DFT results

When the Oᵢ–Oᵢ complex in α-quartz SiO₂ (charge +1, spin 1/2, about C2 symmetry, nucleus: O with 1 O at 1.16 Å, part of the defect and with the most spin, mean of 2 alike) is calculated with r²SCAN on HSE06 geometries, the e²qQ/h for ¹⁷O is 8.61 MHz and the atomic spin population (Voronoi partitioning) is 0.510 electrons.

When Feᵢ in baddeleyite-type HfO₂ (charge +2, spin 2, about Ci symmetry, nucleus: O with 4 Hf at 2.17 to 2.24 Å, 3.09 Å from the atom with the most spin, mean of 2 alike) is calculated with r²SCAN on HSE06 geometries, the e²qQ/h for ¹⁷O is -0.67 MHz and the atomic spin population (Voronoi partitioning) is 0.002 electrons.